{"compound": "ZnAlAsSe", "space_group": "R3m", "method": "DFT-PBEsol", "ε_s": 11.0}
{"compound": "LN-type ZnSnO3", "method": "hybrid DFT (HSE06)", "calculated minimum direct band gap [eV]": 3.151, "experiment": "band gap = 3.4 eV"}
{"compound": "Ti2Nb4C3", "space_group": "P-3m1", "method": "r²SCAN+SOC", "ΔH_f [eV atom⁻¹]": -0.65}
{"compound": "Ca2SSe", "space_group": "R-3m", "method": "hybrid DFT (HSE06)", "calculated minimum direct band gap [eV]": 4.000}
{"compound": "AuPdSn", "space_group": "P4/nmm", "system": "keeping the AuInSn lattice", "method": "DFT (r2SCAN)", "calculated E_gap [eV]": 0.00}
{"compound": "BaGaAs", "space_group": "P3m1", "method": "DFT (LDA)", "G_VRH [GPa]": 24.85, "Young's modulus (Voigt–Reuss–Hill average) [GPa]": 63.41, "elastic tensor component C11 [GPa]": 81.93, "elastic tensor component C12 [GPa]": 26.43, "elastic tensor component C13 [GPa]": 37.19, "elastic tensor component C33 [GPa]": 60.67}
{"compound": "TiW2Pt2Al3", "space_group": "P4mm", "method": "DFT (r2SCAN)", "DOS near E_F (about ±0.2 eV) [states/eV per atom]": 0.427}
{"compound": "ZrTiHf2O8", "space_group": "Immm", "method": "DFT (r2SCAN)", "calculated E_gap [eV]": 3.03}